Calculated properties

trigonal Ca3Co2Cu2P4 (P-3m1, no. 164) by r²SCAN with spin–orbit coupling → Co orbital moment for magnetization along the a axis 0.044 μ_B, cobalt orbital moment m_orb for the [−0.45 −0.89 1] spin direction 0.070 μ_B
KBi2CuS4 (Cmc21), Tb on Bi's site, site 4a at 0 0.35 0.21 by DD-RSH-CAM (remark: 4f levels left out) → trap level E_t − E_v (0/1+) 0.66 eV, trap depth E_c − E_t (0/1+) 0.97 eV